DFT results

Zr2Co2In (P4/mbm, #127) was studied in r2SCAN, where its stiffness coefficient c11 equals 194 GPa, its stiffness coefficient c12 equals 92.8 GPa, its stiffness coefficient c13 equals 91.3 GPa, its stiffness coefficient c33 equals 164 GPa, its stiffness coefficient c44 equals 74.6 GPa and its stiffness coefficient c66 equals 73.5 GPa. Within r2SCAN+rVV10, In3BiTe (P21/m, #11) is found to have a stiffness coefficient c46 of 0.2 GPa.